According to r²SCAN, a gallium-on-phosphorus antisite (GaP) in GaP (total magnetic moment 3 μB for q = +1 and 2 μB for q = 0) (remark: the spin is unsure; a lower electronic state was found; such barriers missed their lab check, and real ones can be far lower) has a ΔE_b for e⁻ capture (Marcus), initial charge state +1 of 1.97 eV, a classical activation energy for hole capture at charge 0, from the CC diagram of 0.00 eV and a Marcus activation energy for hole capture by the defect in charge state 0 of 0.00 eV. According to HSE06, a cobalt-on-titanium substitution (CoTi) in tetragonal SrTiO3 (space group I4/mcm) (total magnetic moment 3 μB for q = 0 and 4 μB for q = -1, metastable configuration at q = 0) (remark: depends on the cell's size; may include a distortion of the host itself; from an extrapolated curve; such barriers missed their lab check, and real ones can be far lower) has a ΔE_b for e⁻ capture (Marcus), initial charge state 0 of 0.45 eV, a classical activation energy for hole capture at charge -1, from the CC diagram of 0.08 eV and a Marcus activation energy for hole capture by the defect in charge state -1 of 0.08 eV. According to r²SCAN, an aluminum substitutional next to hydrogen in an interstitial position (Al_{C}–H_{i}) in diamond (C) (total magnetic moment 0 μB for q = 0 and 1 μB for q = -1) (remark: the pair isn't bound at some charges; other motions may carry the capture; one vibration describes it poorly; from an extrapolated curve; such barriers missed their lab check, and real ones can be far lower) has a Marcus activation energy for hole capture by the defect in charge state -1 of 0.34 eV. According to DD-r²SCAN, a gold-on-gallium substitution (AuGa) in beta-Ga2O3 (space group C2/m) (gallium site having 6 oxygen neighbours, mean distance 2.00 Å, excess of spin-up over spin-down worth 1 μB at charge -1 and 0 μB at charge -2) (remark: it has rearranged away from the named sites; one vibration describes it poorly; the host also self-traps holes; such barriers missed their lab check, and real ones can be far lower) has a Marcus activation energy for hole capture by the defect in charge state -2 of 0.82 eV. At the HISS level, Ta on Hf's site in HfZrO4 (space group Pc) (net spin 0 μB at charge -3 and 1 μB at charge -4) (remark: the carrier changes its orbital on the way; such barriers missed their lab check, and real ones can be far lower) shows a ΔE_b for e⁻ capture (Marcus), initial charge state -3 of 0.13 eV. According to r²SCAN, Mg on Si's site in 3C-SiC (space group F-43m) (net spin 1 μB at charge -1 and 0 μB at charge -2) (remark: from an extrapolated curve; such barriers missed their lab check, and real ones can be far lower) has a ΔE_b for e⁻ capture (Marcus), initial charge state -1 of 0.13 eV, a classical activation energy for hole capture at charge -2, from the CC diagram of 0.33 eV and a Marcus activation energy for hole capture by the defect in charge state -2 of 0.28 eV. At the HSE06 level, a barium-on-hafnium substitution next to a tantalum-on-hafnium substitution (BaHf–TaHf) in monoclinic HfO2 (space group P21/c) (total magnetic moment 1 μB for q = -2 and 2 μB for q = -3) (remark: the spin is unsure; the pair isn't bound at some charges; from an extrapolated curve; such barriers missed their lab check, and real ones can be far lower) shows a ΔE_b for e⁻ capture (Marcus), initial charge state -2 of 0.16 eV. According to HSE06, an aluminum substitutional next to a platinum substitutional (AlSi–PtSi) in Si (total magnetic moment 1 μB for q = 0 and 0 μB for q = -1) (remark: the spin is unsure; such barriers missed their lab check, and real ones can be far lower) has a ΔE_b for e⁻ capture (Marcus), initial charge state 0 of 0.19 eV and a Marcus activation energy for hole capture by the defect in charge state -1 of 0.33 eV. At the HISS level, an oxygen self-interstitial (O_{i}) in MgO (total magnetic moment 0 μB for q = 0 and 1 μB for q = -1) (remark: a lower electronic state was found; one charge is never the lowest (negative U); from an extrapolated curve; such barriers missed their lab check, and real ones can be far lower) shows a ΔE_b for e⁻ capture (Marcus), initial charge state 0 of 0.28 eV and a Marcus activation energy for hole capture by the defect in charge state -1 of 0.22 eV. At the HSE06 level, a nitrogen-on-oxygen substitution (NO) in A-type La2O3 (total magnetic moment 2 μB for q = +3 and 1 μB for q = +2) (remark: one charge is never the lowest (negative U); such barriers missed their lab check, and real ones can be far lower) shows a ΔE_b for e⁻ capture (Marcus), initial charge state +3 of 1.04 eV. According to HSE06, a copper-on-germanium substitution (CuGe) in rutile GeO2 (total magnetic moment 3 μB for q = 0 and 2 μB for q = -1) (remark: from an extrapolated curve; such barriers missed their lab check, and real ones can be far lower) has a ΔE_b for e⁻ capture (Marcus), initial charge state 0 of 1.39 eV, a classical activation energy for hole capture at charge -1, from the CC diagram of 0.10 eV and a Marcus activation energy for hole capture by the defect in charge state -1 of 0.11 eV. According to HISS, an arsenic-on-aluminum substitution (AsAl) in AlN (total magnetic moment 0 μB for q = +2 and 1 μB for q = +1) (remark: one charge is never the lowest (negative U); such barriers missed their lab check, and real ones can be far lower) has a ΔE_b for e⁻ capture (Marcus), initial charge state +2 of 0.05 eV, a classical activation energy for hole capture at charge +1, from the CC diagram of 0.83 eV and a Marcus activation energy for hole capture by the defect in charge state +1 of 0.92 eV. At the r²SCAN level, Zr on Si's site next to interstitial H in alpha-quartz SiO2 (space group P3221) (net spin 0 μB at charge +1 and 1 μB at charge 0) (remark: one charge is never the lowest (negative U); such barriers missed their lab check, and real ones can be far lower) shows a ΔE_b for e⁻ capture (Marcus), initial charge state +1 of 0.04 eV, a classical activation energy for hole capture at charge 0, from the CC diagram of 1.86 eV and a Marcus activation energy for hole capture by the defect in charge state 0 of 1.84 eV. At the HISS level, an indium-on-gallium substitution next to a nitrogen self-interstitial (In_{Ga}–N_{i}) in GaN (total magnetic moment 2 μB for q = +1 and 1 μB for q = 0, metastable configuration at q = 0) (remark: the pair isn't bound at some charges; other motions may carry the capture; such barriers missed their lab check, and real ones can be far lower) shows a ΔE_b for e⁻ capture (Marcus), initial charge state +1 of 0.09 eV. At the HISS level, interstitial C in monoclinic ZrO2 (space group P21/c) (net spin 1 μB at charge +1 and 0 μB at charge 0) (remark: one charge is never the lowest (negative U); the host also self-traps holes; such barriers missed their lab check, and real ones can be far lower) shows a Marcus activation energy for hole capture by the defect in charge state 0 of 1.30 eV. According to HSE06, an oxygen-on-arsenic substitution next to the arsenic vacancy (OAs–VAs) in GaAs (total magnetic moment 1 μB for q = +1 and 0 μB for q = 0, metastable configuration at q = +1) (remark: one charge is never the lowest (negative U); other motions may carry the capture; one vibration describes it poorly; from an extrapolated curve; such barriers missed their lab check, and real ones can be far lower) has a ΔE_b for e⁻ capture (Marcus), initial charge state +1 of 0.24 eV. According to DD-r²SCAN, a silver-on-aluminum substitution (AgAl) in sapphire (Al2O3) (total magnetic moment 1 μB for q = -1 and 0 μB for q = -2) (remark: such barriers missed their lab check, and real ones can be far lower) has a ΔE_b for e⁻ capture (Marcus), initial charge state -1 of 2.38 eV and a Marcus activation energy for hole capture by the defect in charge state -2 of 1.49 eV. At the HSE06 level, a germanium-on-yttrium substitution (GeY) in bixbyite Y2O3 (6-fold O-coordinated Y site, mean distance 2.28 Å, total magnetic moment 0 μB for q = -1 and 1 μB for q = -2, metastable configuration for q = -1) (remark: one vibration describes it poorly; the host also self-traps holes; from an extrapolated curve; such barriers missed their lab check, and real ones can be far lower) shows a Marcus activation energy for hole capture by the defect in charge state -2 of 1.82 eV. According to r²SCAN, hydrogen in an interstitial position next to hydrogen in an interstitial position (H_{i}–H_{i}) in beta-Si3N4 (total magnetic moment 1 μB for q = -1 and 0 μB for q = -2, metastable configuration at q = -2) (remark: one charge is never the lowest (negative U); the pair isn't bound at some charges; from an extrapolated curve; such barriers missed their lab check, and real ones can be far lower) has a ΔE_b for e⁻ capture (Marcus), initial charge state -1 of 0.35 eV, a classical activation energy for hole capture at charge -2, from the CC diagram of 1.45 eV and a Marcus activation energy for hole capture by the defect in charge state -2 of 1.36 eV. According to HISS, a silver-on-tin substitution (AgSn) in rutile SnO2 (space group P42/mnm) (total magnetic moment 0 μB for q = +1 and 1 μB for q = 0) (remark: a lower electronic state was found; such barriers missed their lab check, and real ones can be far lower) has a ΔE_b for e⁻ capture (Marcus), initial charge state +1 of 0.91 eV, a classical activation energy for hole capture at charge 0, from the CC diagram of 0.02 eV and a Marcus activation energy for hole capture by the defect in charge state 0 of 0.01 eV. At the HSE06 level, Zn on In's site next to interstitial H in bixbyite In2O3 (space group Ia-3) (on the In site with 6 O neighbours at a mean 2.19 Å, net spin 1 μB at charge +1 and 0 μB at charge 0, in a metastable form at charge +1) (remark: from an extrapolated curve; such barriers missed their lab check, and real ones can be far lower) shows a ΔE_b for e⁻ capture (Marcus), initial charge state +1 of 1.41 eV. At the HISS level, In on P's site in zinc-blende InP (space group F-43m) (net spin 2 μB at charge 0 and 1 μB at charge -1) (remark: such barriers missed their lab check, and real ones can be far lower) shows a ΔE_b for e⁻ capture (Marcus), initial charge state 0 of 0.08 eV and a Marcus activation energy for hole capture by the defect in charge state -1 of 0.68 eV. At the HISS level, the nitrogen vacancy (VN) in h-BN (total magnetic moment 0 μB for q = +1 and 1 μB for q = 0) (remark: other motions may carry the capture; such barriers missed their lab check, and real ones can be far lower) shows a ΔE_b for e⁻ capture (Marcus), initial charge state +1 of 0.59 eV. At the HSE06 level, a manganese-on-hafnium substitution (MnHf) in zircon-type HfSiO4 (total magnetic moment 3 μB for q = 0 and 4 μB for q = -1) (remark: such barriers missed their lab check, and real ones can be far lower) shows a Marcus activation energy for hole capture by the defect in charge state -1 of 0.00 eV.